First-principles data

r2SCAN run on GeSiC (space group Imm2), -1.5% uniaxial strain along [100] finished: maximum distance from C to its first-shell neighbors = 2.043 Å, mean lateral strain ε_lat = 0.286 %
HSE06 run on SrNbNO2 (space group I4cm), -1% uniaxial strain along [110] finished: lowest zone-center optical phonon frequency (negative if imaginary) = 55.51 cm-1
PET-OMat-S (machine-learned potential) run on AuIn5S4Se4 (space group P-42m) finished: GH = 12.70 GPa, aggregate Young's modulus Y (VRH) = 32.74 GPa, second-order elastic constant C11 = 38.08 GPa, second-order elastic constant C12 = 23.40 GPa, second-order elastic constant C13 = 18.65 GPa, second-order elastic constant C33 = 35.84 GPa
OFR2 run on HfMnAu4 (space group C2/m), +4.5% shear strain between [010] and [100] finished: density of states within about 0.2 eV of the Fermi energy = 0.353 states/eV per atom, spin polarization near the Fermi level = 22.00 %, largest on-site spin moment = 4.108 μ_B
r2SCAN run on W2AlGaS8 (space group Cm), +6.75% shear strain between [010] and [100] finished: lowest zone-center optical phonon frequency (negative if imaginary) = 76.79 cm-1
HISS+SOC run on A15 Ti3Au finished: density of states within about 0.2 eV of the Fermi energy = 0.646 states/eV per atom
PBEsol run on Ba2SrPbTeS3 (space group Pm) finished: volume = 31.3 Å³ per atom
HSE06 run on CaMg2WO6 (space group R3) finished: volume = 11.5 Å³ per atom